Simulation summary

HISS run on BaCa2I4Br2 in C2 (remark: doubtful: it includes the strain energy of another functional's geometry) finished: mixing energy relative to BaCa2Br6 and BaCa2I6 in the P-31m structure = 2.527 meV atom⁻¹